{"formula": "Na2Cu3Se3 (011) surface", "sg": "Cmcm, #63", "xc": "r²SCAN+rVV10", "work function [eV]": 4.3}
{"formula": "Ca4RuSi", "sg": "P4/nmm", "xc": "DFT (PBEsol)", "density [g/cm³]": 2.63, "states at Fermi level [per eV per atom]": 1.06}
{"formula": "La5Rh3", "sg": "I-4", "xc": "DFT (r2SCAN)", "resistivity times mean free path [10⁻¹⁶ Ω m²]": 78.3, "resistivity times mean free path, along the best axis [10⁻¹⁶ Ω m²]": 72.2, "resistivity times mean free path, along the worst axis [10⁻¹⁶ Ω m²]": 94.3, "spin polarisation of the current, negative for the minority spin [%]": 0.00}
{"formula": "Tb4Ga2O9", "sg": "P21/c, #14", "xc": "DFT (r2SCAN)", "formation energy [eV/atom]": -3.3}